First-principles data

We ran r²SCAN+rVV10//rev-vdW-DF2 on O atom transfer from adsorbed HCO to the Si-terminated (112) surface of tetragonal WSi2, leaving CH* (remark: not checked against measurements; the surface itself rearranges) and found that its reaction energy at infinite separation of the adsorbed species is -1.63 eV.
We ran RPBE//rev-vdW-DF2 on the reaction SiI* + H* → HI* + Si* on Si-terminated tetragonal MoSi2(112) precovered with 7.3 Si per nm² (simulation cell of 1.24 nm² in the surface plane) (remark: not checked against measurements; the surface itself rearranges; the layer rearranges into a lower form than its reference; an adsorbed state may be short-lived; the search may have missed a lower arrangement of the layer) and found that its reaction energy at infinite separation of the adsorbed species is 1.27 eV.
We ran RPBE//rev-vdW-DF2 on acac ligand loss from Al(acac)I* to form AlI* + acac* on the Al/Ir-terminated (110) surface of IrAl (acac: acetylacetonate) (remark: this method puts whole depositions too far uphill) and found that its reaction energy at infinite separation of the adsorbed species is 0.67 eV.
When the reaction 2 As (top layer) → As2(g) + a dimer vacancy (desorption of a group V dimer) at the two atoms of one dimer (bare As and bare As) on clean GaAs(001)-β2(2×4), strained by −3.0% in its plane (topmost dimer, cell area 2.40 nm²) is calculated with rev-vdW-DF2//r²SCAN+rVV10 (remark: not checked against measurements; for the first to leave a perfect terrace), the overall reaction energy, products separated is 3.00 eV.
When the step in which adsorbed MoOCl4 and adsorbed Si react to give adsorbed MoOCl3 and adsorbed SiCl on Mo(110) is calculated with RPBE//rev-vdW-DF2 (remark: this method puts whole depositions too far uphill), the reaction energy at infinite separation of the adsorbed species is -0.40 eV.
We ran rev-vdW-DF2//r²SCAN+rVV10 on the reaction O-H* + RuO4 → O* and (RuO4·H)* on TiN(111) surface with a full O monolayer at bulk-continuation N sites, one in three O present as O-H (lateral cell area: 0.93 nm²) (remark: not checked against measurements) and found that its reaction energy before product desorption, relative to the separated reactants is -3.67 eV.
When the reaction MoCl5 → MoCl4* + Cl* at a full inhibitor layer of (dimethylamino)trimethylsilane (bound by SiMe3(NMe2) → SiC4H12N* + CH3*; 0.9 per nm²) on unpassivated a-Al2O3 slab without adsorbates (lateral cell area: 1.11 nm²) is calculated with rev-vdW-DF2//r²SCAN+rVV10 (remark: not checked against measurements; one patch of a glass that a learned potential made), the reaction energy before product desorption, relative to the separated reactants is -1.30 eV.
When the reaction N-H* + Mo(C6H6)2 → N-Mo(C6H6)(C6H6·H)* on amorphous Si3N4 with 4.3 NH2 and 4.3 NH per nm² (1.16 nm² cell) is calculated with rev-vdW-DF2//r²SCAN+rVV10 (remark: not checked against measurements; a structure isn't fully relaxed; its edge-sharing tetrahedra may be unusually reactive; one patch of a glass that a learned potential made; the slab has a lower form), the reaction energy before product desorption, relative to the separated reactants is 0.33 eV.
We ran rev-vdW-DF2 on scission of surface-bound CCC(CH2)CO into surface-bound CH2CCC and CO on Ru(10-15) (remark: not checked against measurements) and found that its reaction energy at infinite separation of the adsorbed species is -0.39 eV.
We ran r²SCAN+rVV10 on the reaction Si-H + HF → Si-F + H2 of one molecule with one Si-H bond in hydrogenated amorphous silicon carbide (SiC:H) with 42% H (modelled as Si40C44H60) (at one 1.5 Å bond picked for a low product, with the attacked Si bonded to 1 H and 3 C, and the leaving H to 1 Si) (remark: this method missed its lab check on reaction energies; the glass is a bond-switching model) and found that its ΔE_rxn (vs. free molecule + empty glass, by-product removed to the gas phase, negative = favourable) is -1.56 eV.
We ran RPBE//rev-vdW-DF2 on the reaction HMe-amd* → Me-amd* + H* on Ni(111) (HMe-amd: N,N'-dimethylacetamidine, Me-amd: N,N'-dimethylacetamidinate) (remark: not checked against measurements) and found that its reaction energy at infinite separation of the adsorbed species is -0.46 eV.
We ran r²SCAN+rVV10//rev-vdW-DF2 on *Al(CH3CH(CH2)CH3)3Cl → *Al(CH3CH(CH2)CH3)2Cl + *CH3CH(CH2)CH3 on NiAl(110) (Al/Ni termination) (remark: this method puts whole depositions too far uphill) and found that its reaction energy at infinite separation of the adsorbed species is -0.67 eV.
When the surface reaction NH3* + Br* → NH2* + HBr* on the Al-terminated Al3Ta(110) surface is calculated with optB88-vdW//rev-vdW-DF2 (remark: not checked against measurements), the reaction energy at infinite separation of the adsorbed species is 1.07 eV.
When the reaction Mo(NH)Cl4* → Mo(HCl)NCl3* on Mo/N-terminated β-Mo2N(001) is calculated with r²SCAN+rVV10//rev-vdW-DF2 (remark: this method puts whole depositions too far uphill), the reaction energy at infinite separation of the adsorbed species is 1.67 eV.
We ran optB88-vdW//rev-vdW-DF2 on the reaction CCCCC* → CCC* + C2* on Al-terminated γ-TiAl(110) (remark: not checked against measurements) and found that its reaction energy at infinite separation of the adsorbed species is 0.06 eV.
We ran HSE06-D3(BJ)//r²SCAN+rVV10 on the reaction C5H13O2Si* + H* → C3H8 + C2H6O2Si* at a full inhibitor layer of trimethoxy(propyl)silane (bound by Si(nPr)(OMe)3 + H* → SiC5H13O2* + CH4O; 2.8 per nm²) on a-SiO2 slab with 4.1 surface OH per nm² (lateral cell area: 1.45 nm²) (remark: r2SCAN+rVV10 missed its lab check on layers' densities and losses; one patch of a glass that a learned potential made; the slab has a lower form) and found that its reaction energy ΔE, products in the adsorbed state is -0.84 eV, its E_rxn, separated final state is -0.66 eV and its byproduct desorption energy, E_des is 0.18 eV.
When SiBrI_ads → SiBr_ads + I_ads on silicon-terminated TiSi2(111) with the C54 structure is calculated with rev-vdW-DF2 (remark: not checked against measurements), the reaction energy at infinite separation of the adsorbed species is -0.14 eV.
When SiFI_ad → SiI_ad + F_ad on RhSi(011) (MnP-type, Si-terminated, axes b < a < c) is calculated with r²SCAN+rVV10//rev-vdW-DF2 (remark: not checked against measurements), the reaction energy at infinite separation of the adsorbed species is 0.10 eV.
We ran HSE06-D3(BJ)//r²SCAN+rVV10 on the reaction O-Hf(NMe2)3* → O-HfH(NMe2)2* + MeN=CH2 (β-hydride elimination; following O-H* + Hf(NMe2)4 → O-Hf(NMe2)3* + HNMe2; the grafted Hf is bonded to two O of the surface) on hydroxylated m-HfO2(-111) with 2.3 terminal and 2.3 bridging OH groups per nm² (1.31 nm² slab cell) (remark: not checked against measurements) and found that its overall reaction energy, products separated is 2.53 eV, its ΔEr at the best site identified, products at infinite separation is 2.38 eV, its energy change of reaction up to the adsorbed products is 1.76 eV and its E_des (product) is 0.76 eV.
We ran rev-vdW-DF2 on the reaction Al(acac)(CH3)* → Al(CH3)* + acac* on Cu(111) (acac: acetylacetonate) (remark: this method puts whole depositions too far uphill) and found that its reaction energy at infinite separation of the adsorbed species is 1.95 eV.
We ran r²SCAN+rVV10 on the reaction Si-N + H2O → Si-OH + H-N of one molecule with one Si-N bond in non-crystalline SiCN hydrogenated to 21 at.% H (cell formula Si46N32C26H28) (attack on Si bonded to 1 N and 3 C, at one 1.84 Å bond chosen for a low-energy TS, the leaving N linking 3 Si with angles of 84° and 132° to that bond) (remark: this method missed its lab check on reaction energies; the glass is a bond-switching model; this glass's gap and easiest reactions may be those of defects) and found that its net reaction energy E_rxn (reference: molecule in vacuum and empty glass matrix, negative values favorable) is -1.74 eV.
We ran rev-vdW-DF2 on CH3CH2CH* → CH3CH2C* + H* on Ir(211) (remark: not checked against measurements) and found that its reaction energy at infinite separation of the adsorbed species is -0.58 eV.
We ran RPBE//rev-vdW-DF2 on the step in which adsorbed NH2 and adsorbed O react to give adsorbed NH and adsorbed OH on W(110) (remark: not checked against measurements) and found that its reaction energy at infinite separation of the adsorbed species is 0.40 eV.
When the reaction Si-O + H2O → Si-OH + H-O of one molecule with one Si-O bond in phosphorus-doped oxide (PSG) with 1 P per 8 Si (Si32P4O74 cell) (lowest of all such bonds tested) is calculated with r²SCAN on r²SCAN+rVV10 geometries (remark: the same calculation in r2SCAN+rVV10 missed its lab check on reaction energies; the glass is a bond-switching model), the net reaction energy E_rxn (reference: molecule in vacuum and empty glass matrix, negative values favorable) is -0.67 eV.